formula & case & functional & remark & mean initial-state O 1s binding-energy shift (relative to the same atoms without the defect) [eV] \\
\hline
amorphous InGaZnO4 (cooled at 270 K/ps) & 13 O atoms (those within 4 Å of the defect) at an O vacancy (charge +2; the missing O was bonded to 2 In and 2 Zn; nearest metals Zn at 1.6 Å, Zn at 1.9 Å, In at 2.5 Å, In at 2.6 Å and Ga at 3.0 Å) & DFT-r2SCAN & not checked against measurements; a learned potential made the glass; includes a lasting rearrangement of the glass; without the cell's charged background, about 0.2 eV higher per unit of positive charge & 0.01 \\